[GFN1-xTB (tight binding)] GeSi5N8 (Pm), +2% uniaxial strain along [010], other dimensions held: mean electron mass = 0.89 m_e
[r2SCAN+rVV10] orthorhombic Pb2HfTiO6 (Pmm2, orthorhombic) (remark: doubtful): mean electron mass = 1.16 m_e
[PBEsol] tetragonal LuBiGa2O6 (P4/mmm, tetragonal): mean electron mass = 0.32 m_e
[PBEsol] Ba2SrSeO6 (R-3), on the lattice of Ba2SrWO6: mean electron mass = 0.47 m_e
[PBE] monoclinic CaHfTa2O8 (P2, monoclinic) (remark: doubtful): mean electron mass = 2.25 m_e
[PBEsol] cubic MgCdGa4O8 (F-43m, cubic), -1% uniaxial strain along [110]: mean electron mass = 0.24 m_e
[GFN1-xTB (tight binding)] trigonal WMoS2Se2 (P-3m1, trigonal), +0.5% uniaxial strain along [1-100] (remark: doubtful: it relaxed to a cell whose proportions differ from the given one's by over 8%): mean electron mass = 0.63 m_e
[PBE] orthorhombic Zr2SiN4 (Imma, orthorhombic): mean electron mass = 0.36 m_e